- w-boron nitride: PBE a 2.553 Å, c lattice constant 4.222 Å, density ρ 3.458 g/cm³, avg. NN distance r$_{NN}$ 1.566 Å, shortest interatomic distance 1.566 Å; vs measured: a = 2.55 Å (wurtzite, 300 K), density 3.454 g/cm³ (w-BN (wurtzite))
- ordered Ge$_{0.5}$Si$_{2.5}$N$_{4}$ (I$\bar{4}$, #82), neutral Li$_{\mathrm{i}}$ center, 28-atom cell, chemical potentials of the pure elements: SCAN (remark: doubtful: it includes the strain energy of another functional's geometry) E$_{form}$ 3.9 eV